Computed values

the study of a defect in HSE06 (with r2SCAN+rVV10's lattice and size correction) gives a F atom occupying an O lattice site (F_O) in magnesium orthogermanate (Mg2GeO4) in Imma a F's donor level below the conduction-band bottom, by HSE06 of 1.13 eV, a defect's acceptor level by HSE06, above the valence-band top of 3.92 eV and a defect's deepest level by HSE06, from the nearer band edge of 1.13 eV.
a hydrogen-like model (on r2SCAN+rVV10's band mass) predicts that a F atom occupying an O lattice site (F_O) in neodymium digermanate (Nd2Ge2O7) in Fd-3m (remark: a hydrogen-like estimate; 4f levels left out) has a F's donor level below the conduction-band bottom, by HSE06 of 0.01 eV and a defect's deepest level by HSE06, from the nearer band edge of 0.01 eV.